{"formula": "gaseous CH2I2", "case": "name: diiodomethane", "xc": "CCSD(T)//ωB97X-D3(BJ)", "remark": "not checked against measurements; not a one-electron transition, so may not be a spectrum's first strong band", "negative-ion vertical detachment energy (ion made up of loosely held fragments) [eV]": 3.23}
{"formula": "gaseous CrOBr3", "case": "name: tribromooxochromium", "xc": "CCSD(T)//ωB97X-D3(BJ)", "remark": "not checked against measurements; a large triples correction; spin-contaminated", "vertical electron detachment energy of the anion [eV]": 4.64}
{"formula": "gaseous CF2", "case": "name: difluorocarbene", "xc": "PBE0-D3(BJ)//ωB97X-D3(BJ)", "remark": "not checked against measurements", "vertical electron detachment energy of the anion [eV]": 0.96}
{"formula": "gaseous NiMe2", "case": "name: dimethylnickel", "xc": "ωB97M-V//ωB97X-D3(BJ)", "remark": "not checked against measurements", "vertical electron detachment energy of the anion [eV]": 1.69}
{"formula": "gaseous CMe2", "case": "name: dimethylcarbon", "xc": "r²SCAN-D4//ωB97X-D3(BJ)", "remark": "not checked against measurements", "vertical electron detachment energy of the anion [eV]": 0.45}
{"formula": "gaseous InMe3(thf)", "case": "name: trimethyl(tetrahydrofuran)indium", "xc": "B2GP-PLYP-D3(BJ)//ωB97X-D3(BJ)", "remark": "not checked against measurements; the ion is at best metastable", "negative-ion vertical detachment energy (ion made up of loosely held fragments) [eV]": 1.10}
{"formula": "gaseous WO2I", "case": "name: iododioxotungsten", "xc": "ωB97M-V//ωB97X-D3(BJ)", "remark": "not checked against measurements; spin-contaminated; probably a little low, as the bonds to iodine come out too short", "vertical electron detachment energy of the anion [eV]": 2.75}
{"formula": "gaseous MoO2ClBr", "case": "name: bromochlorodioxomolybdenum", "xc": "ωB97M-V//ωB97X-D3(BJ)", "remark": "not checked against measurements; unsure, as CCSD(T) disagrees", "vertical electron detachment energy of the anion [eV]": 3.33}